According to DFT-r2SCAN, Si(C) in orthorhombic molybdenum hemicarbide (25% Si-doped) has a lattice constant a of 4.763 Å, a lattice constant b of 6.231 Å, a lattice constant c of 5.477 Å, a mean distance from the doped site to its 6 nearest neighbours of 2.366 Å and a change in volume per atom of 8.787 %.
According to DFT-PBEsol, Nb(Mo) (6-fold site) in Mo9WGe6 (C2, #5) (1/18 substitution) has a density of states within about 0.4 eV of the Fermi level of 0.667 states/eV per atom.
At the DFT (LDA) level, S(N) (site 3 of 7) in Al3Ga3ScN7 (Cm, #8) (1/21 substitution) (remark: doubtful: the moment doesn't fit the electron count, so bands are partly filled on this k-mesh) shows a net spin moment of the cell of 0.889 μB and a largest spin moment on one atom of 0.223 μB.
According to PET-OMat-S (machine-learned potential), Ni2PtF8 (C2/m) (remark: not the ground state) has a volume of 12 Å³ per atom.
At the DFT (LDA) level, Mg(Te) (4-fold site) in digallium pentatelluride (I4/m, #87) (1/40 substitution) (remark: doubtful: it includes the strain energy of another functional's geometry) shows a substitution energy of -1.2 eV.
At the r2SCAN+D3(BJ) level, a 2D form of Sc2CF2 (P-3m1, #164) (layer count 4) shows an ionization energy of 5.0 eV.
At the r2SCAN+rVV10 level, CoZrSi (Cmcm, #63) shows a volume of 15 Å³ per atom.
According to DFT-r2SCAN, Cd5MgS6 (P3m1, #156) has a theoretical widest gap near the Fermi level of 1.830 eV and a theoretical gap between filled and empty levels of 1.830 eV.
According to PET-MAD-S 1.6 (machine-learned potential), CdAlMo8Ge2C4 (Imm2, #44) has a shear modulus (Hill average) of 93.18 GPa, a Young's modulus (Hill average) of 234.2 GPa, a highest zone-centre vibration of the computed cell of 658.8 cm⁻¹, an energy of mixing from Mo4AlGeC2 and Mo4CdGeC2 in the P-6m2 structure of 10.57 meV/atom, a Poisson's ratio (Hill average) of 0.257 and a longitudinal speed of sound in a polycrystal of 5.835 km/s.
At the PET-MAD-S 1.6 (machine-learned potential) level, RhIrBa2Sb2F2 (P-4m2, #115) shows an energy of mixing from BaRhSbF and BaIrSbF in the P4/nmm structure of -3.901 meV/atom.
At the DD-RSH-CAM level, I(Se) (site 5 of 5) in Sn3Zr2S5Se5 (P3m1, #156) (1/15 substitution) (remark: doubtful: the moment doesn't fit the electron count, so bands are partly filled on this k-mesh) shows a theoretical widest gap near the Fermi level of 1.012 eV, a theoretical gap between filled and empty levels of 0.000 eV, a net spin moment of the cell of 0.500 μB and a largest spin moment on one atom of 0.105 μB.
At the DFT-HSE06 level, Va(O) (q = 0) (site 3 of 3) in Ta2Ba2O7 (C2/m, #12) (33-atom simulation cell) shows a theoretical widest gap near the Fermi level of 3.257 eV and a theoretical gap between filled and empty levels of 2.669 eV.
According to SevenNet-l3i5 (machine-learned potential), Al(In) (q = 0) in AlIn2ScN4 (R-3m, #166) (relative to the pure elements, supercell of 32 atoms) has a formation energy of -2.3 eV.
At the DFT-r2SCAN level, Va(Ba) (q = 0) (site 1 of 2) in Sn2TaBa3O9 (P2/m, #10) (relative to the pure elements, supercell of 30 atoms) shows a formation energy of 3.5 eV.
According to DFT-r2SCAN, a neutral In vacancy (site 5 of 5) in In5P4Sb (Cm) (30-atom cell) has a theoretical widest gap near the Fermi level of 0.611 eV and a theoretical gap between filled and empty levels of 0.000 eV.
At the SCAN+rVV10 level, the (001) surface of InGa2AlS6 (C2/c) (9.3 Å film) (remark: doubtful: it includes the strain energy of another functional's geometry) shows a surface energy of 0.6 J/m².
At the DFT-r2SCAN level, Cl(Se) in Zn2SeTe (P-4m2, #115) (1/8 substitution) shows a theoretical widest gap near the Fermi level of 1.428 eV and a theoretical gap between filled and empty levels of 0.000 eV. In experiments on undoped ZnSe0.5Te0.5 (alloy, F-43m), the band gap is 2.12 eV.
At the DFT-r2SCAN level, a neutral Sb vacancy in SrScSb (I4/mmm) (30-atom cell, from the pure elements) shows a formation energy of 4.5 eV.
At the DFT-r2SCAN level, Va(Ga) (q = 0) in GaPtRh2Sc4 (R-3m, #166) (32-atom simulation cell) shows a mean outward shift of the defect site's first shell of neighbours of -0.086 Å and a largest shift of a host atom of 0.098 Å.
At the DFT-PBEsol level, americium(III) oxychloride (P4/nmm, #129) shows a formation energy of -2.8 eV per atom. When AmOCl (P4/nmm) is measured, the formation enthalpy is -227.6 kcal/mol (298 K).
At the DFT-PBEsol level, Va(Ge) (q = 0) (site 4 of 9) in Ge9Si7 (Cm, #8) (48-atom supercell, Si-rich conditions) shows a formation energy of 2.9 eV.
At the DFT (LDA) level, Ta4SbS7 (P-6m2, #187) (middle dopant–dopant configuration) shows a density of states within about 0.4 eV of the Fermi level of 0.613 states/eV per atom.
At the DFT-HSE06 level, the (110) facet of HgRbBr3 (C2/m, #12) (8.3-Å-thick slab) shows a theoretical band gap of 3.8 eV.
According to DFT-PBEsol, the (11-20) facet of CoFe5 (P-3m1, #164) (4.0-Å-thick slab) has a surface energy of 2.8 J/m².